DFT results

formula  space group  system  functional  remark  result
NbRhAl2  -  (110) film, about 8 Å thick (on the ordered crystal's own axes)  BLYP  -  density of states within about 0.2 eV of the Fermi energy 0.629 states/eV per atom
InCu4Au  F-43m  lead replacing indium, site fraction 1/4  vdW-DF3-opt1  -  substitutional energy 0.7 eV
HfSn3S5Se3  Pm  -  HISS  -  theoretical Eg 1.3 eV
Cu3Ni2Y2(100)  C2/m  d_slab = 8.8 Å  LDA  doubtful: it includes the strain energy of another functional's geometry  surface energy per unit area 1.4 J m⁻²